Simulation summary

r2SCAN+rVV10 gives Mn₂La₂O₇ (Fd3̄m) (at the lattice parameters of Y₂Mn₂O₇) an electron effective mass m* of 1.06 m₀.
GFN1-xTB (tight binding) predicts that AlB3N4 (Imm2) (remark: doubtful: it relaxed to a cell whose proportions differ from the given one's by over 8%) has an electron effective mass m* of 1.22 m₀.
DFT (LDA) gives CO2 (I-4m2) an electron effective mass m* of 1.15 m₀.
r2SCAN+D3(BJ) gives ZrPtS2Se2 (Pm) (remark: doubtful) an electron effective mass m* of 0.51 m₀.
DFT-PBEsol gives ordered Sc₀.₆In₀.₂Ga₀.₂N (Cm) an electron effective mass m* of 0.46 m₀.
DFT-r2SCAN gives MgCd₆SeTe₆ (Cm) an electron effective mass m* of 0.11 m₀.
PBEsol+D3 gives InSbSe₃ (R3m) ((0001) biaxial strain, ε = +0.75%) an electron effective mass m* of 0.28 m₀.
rev-vdW-DF2 predicts that ordered GeS₀.₅Se₀.₅ (Pmn2₁) ((010) biaxial strain, ε = +2.4%) has an electron effective mass m* of 0.28 m₀.
DFT-PBEsol gives TlScCs₂Cl₆ (Fm3̄m) ((001) biaxial strain, ε = +0.8%) an electron effective mass m* of 1.61 m₀.
DFT-r2SCAN predicts that zinc-blende ZnO has an electron effective mass m* of 0.18 m₀. In experiments on ZnO (P63mc), the electron mass is 0.28 m_e (density-of-states).
DFT-PBEsol predicts that NbBiBa₂O₆ (Pmm2) (remark: doubtful) has an electron effective mass m* of 1.55 m₀.
DFT-PBE predicts that AlScYN₃ (P3m1) has an electron effective mass m* of 0.28 m₀.